Simulation summary

- MgO, O-site vacancy complexed with a Mg-site vacancy, charge -2, atom: Mg with 5 O at 2.13 Å, 2.1 Å from the defect: r2SCAN (remark: leaves out electrons in basins with no nucleus) QTAIM atomic charge of Mg in the ground state 1.61 e, shift in the QTAIM atomic charge of Mg from its value in the defect-free crystal -0.06 e